Calculated properties

| crystal | space group | system | expt. | method | result |
|---|---|---|---|---|---|
| BiSn3Al2Au4Sb2 | I-42m, no. 121 | - | - | r2SCAN+SOC | E_f -0.03 eV/atom |
| AlTa4Ge | I422, no. 97 | - | - | HSE | compression modulus 209 GPa |
| CSi3 | R3m, no. 160 | - | - | GGA-PBEsol | density of states within about 0.2 eV of the Fermi energy 0.220 states/eV per atom; ⟨vF⟩ 7.644 10⁵ m/s |
| zinc-blende ZnS | F-43m | -1% biaxial strain in the (111) plane | unstrained ZnS (β, F-43m): band gap 3.6 eV (0 K) | HSEsol | calculated lowest direct band-gap energy E_dir 3.256 eV |